Computed values

Crystal, Symmetry, Case, Method, Remark, Result
zinc-blende GaAs, F-43m, "Ti on Ga's site, charge +1, no free-carrier scattering, 1e20 defects/cm³, 300 K, relaxation-time approximation", HSE06 (partly with r2SCAN force constants) + T-matrix and Boltzmann transport, "the same calculation in r2SCAN missed its lab check on dopants that give free carriers; the defect's scattering is probably a little low; from a small supercell, whose images affect the defect strongly", phonon frequency at 50% thermal conductivity accumulation 1.6 THz; phonon MFP at 50% thermal conductivity accumulation 160 nm
"Ga,Ta-codoped polar orthorhombic Hf0.5Zr0.5O2 (Pca2₁) with 3.12% Ga and 3.12% Ta on the cation sites", -, "unstressed, a single quasi-random Hf15Zr15GaTaO64 supercell, uniform P reversal in which polar and spacer layers trade places", DFT (LDA), not checked against measurements; another path to the same state is lower, polarization switching barrier 121.8 meV per formula unit
N vacancy near the interface of Si3N4 deposited on the polar faces of Al0.25Ga0.75N, -, "5.8 Å inside Al0.25Ga0.75N from its N-polar (000-1) interface with Si3N4 (interface 2), bonded to 2 Al and 2 Ga", hybrid DFT (HSE06), one site in one model; this method missed its lab check, "vertical charge transition level above the Al0.25Ga0.75N VBM (charge +1 → 0) 4.21 eV; E_rel (q: +1 → 0, after the vertical transition) 0.53 eV; vertical charge transition level above the Al0.25Ga0.75N VBM (charge 0 → +1) 2.96 eV; E_rel (q: 0 → +1, after the vertical transition) 0.72 eV; ΔQ (+1/0) 2.4 amu^½ Å"
"2×1-reconstructed Si0.5Ge0.5(100) surface, one H per dimer atom", -, "etch step (*Ge)(*GeH)(*Si)SiH + HF(g) + HF(g) → (*Ge)(*GeH)(*Si)SiF + HF(g) + H2(g) (HF replacing H, with a second HF as the proton's relay), initial Si site coordination: 1 H at 1.49 Å + 1 Si at 2.36 Å + 2 Ge at 2.40/2.45 Å, A_cell = 1.22 nm²", transition-state theory on ωB97M-V//r2SCAN+rVV10 with a CCSD(T) cluster correction, r2SCAN+rVV10 missed its lab check on barriers; one random arrangement of the alloy, log10 of the first-order rate constant in s⁻¹ for reaction of the adsorbed reactant at 25 °C -13.3; log10 of the first-order rate constant in s⁻¹ for reaction of the adsorbed reactant at 250 °C -2.7; log10 of the first-order rate constant in s⁻¹ for reaction of the adsorbed reactant at 600 °C 2.9
L12 Al3Lu, Pm-3m, r2SCAN structure, DFT (PBEsol), -, "specific Sharvin conductance, (001) plane 0.603 ×10¹⁵ S/m²; specific Sharvin conductance, (110) plane 0.600 ×10¹⁵ S/m²; specific Sharvin conductance, (111) plane 0.577 ×10¹⁵ S/m²"
a parallel bilayer of HfSe2 on ZrSe2 in AbC AbC stacking, -, "sites lettered from the bottom, anions in capitals, strained to a common lattice", r2SCAN+rVV10, not checked against measurements, zone-center VBM energy with the top-side vacuum level set to zero -5.899 eV; VBM weight on layer 1 from the bottom 76 %; VBM weight on layer 2 from the bottom 24 %; E_CBM(M) − E_vac (top side) -5.158 eV; fraction of the CBM probability density in layer 1 from the bottom 95 %; fraction of the CBM probability density in layer 2 from the bottom 5 %
one Li atom on free-standing pristine monolayer 1T-HfSe2, -, -, HSE06+rVV10 on r2SCAN+rVV10 geometries, the same calculation in r2SCAN+rVV10 missed its lab check; may not be converged, saddle-point energy for permeation relative to the free atom 0.73 eV
hydroxylated wurtzite ZnO(0001) with 5.6 bridging OH/nm², -, "reaction O-H* + MoO2Cl2 → O-MoO2Cl* + HCl (first ligand exchange), 1.08 nm² surface cell", r2SCAN+rVV10, the polar slab has an unscreened field, "R(H-Cl) in the transition-state geometry, new bond 1.65 angstrom; R(Mo-O) in the transition-state geometry, new bond 1.85 angstrom; d(O–H) at the TS (bond cleaved) 1.12 angstrom; d(Mo–Cl) at the TS (bond cleaved) 3.26 angstrom; lower limit of the transition-state imaginary frequency 92 cm⁻¹"
Ni(acac)2 adsorbed on Ni/Si-terminated NiSi(111), -, acac: acetylacetonate, rev-vdW-DF2, "an adsorbed state has a lower form, perhaps behind a barrier", ΔZPVE on adsorption -0.02 eV; Bader charge on the adsorbate (net) -1.59 e; ΔΦ_ads at an area of 1.54 nm² per adsorbate -1.04 eV; top harmonic vibrational frequency of the adsorbed species 3115 cm⁻¹
[Co(C4H4O5)(H2O)3] dissolved in water, -, "octahedral, quartet, ligand bound by 1 alcohol OH and 2 carboxyl O, protonated at coordinated alcohol O; ligand, in any protonation state: L-malate", ωB97M-V/SMD//B3LYP-D4 with no outer waters, -, Wiberg bond order of the Co–O(carboxyl) bond 0.20; Wiberg bond order from Co to the ligand's alcohol OH 0.13; minimum cobalt–water Wiberg bond index 0.13; Co–H₂O Wiberg bond order (highest value) 0.16
Si–I bond scission in adsorbed SiI on Mo(110) with a Si precoverage of 16.9 × 10^14 cm⁻², -, surface cell area 1.12 nm², rev-vdW-DF2, "this method missed its lab check on clean surfaces' barriers; the surface itself rearranges; the barrier may be too high, as the path starts above the reactants' lowest state; the saddle has no imaginary mode on a rigid slab", Ea from the adsorbed reactant 0.41 eV
gas-phase dissociative ionization e⁻ + MoMeCl2 → MoCl2 + CH3⁺ + 2 e⁻, -, -, ωB97M-V//ωB97X-D3(BJ), not checked against measurements, 0 K thermochemical threshold energy 12.20 eV
gaseous MoBr(CO)4, -, name: bromotetracarbonylmolybdenum, ωB97X-D3(BJ), -, zero-point energy EZP 0.908 eV
gas-phase dissociative ionization e⁻ + SrCp → Sr + Cp⁺ + 2 e⁻, -, -, r2SCAN-D4//ωB97X-D3(BJ), not checked against measurements, 0 K thermochemical threshold energy 11.40 eV
low quartz (silicon dioxide), -, "C at the Si position adjacent to an interstitial Cu atom (C_Si–Cu_i), charge 0, spin 1/2, about C2 symmetry, nucleus: Cu with 2 O at 1.78 Å and 1 C at 1.91 Å, part of the defect and with the most spin", hybrid DFT (HSE06), "transition-metal guests' couplings missed their lab check; the orbital term is left out, and may be large", ⁶³Cu anisotropic HFCC T with A∥ = A_iso + 2T -247 MHz
*CH3C(O)CHCHCHC → *CH2C(O)CHCHCHC + *H over Rh(211), -, -, optB88-vdW//rev-vdW-DF2, the same calculation in rev-vdW-DF2 missed its lab check, Ea from the adsorbed reactant 0.83 eV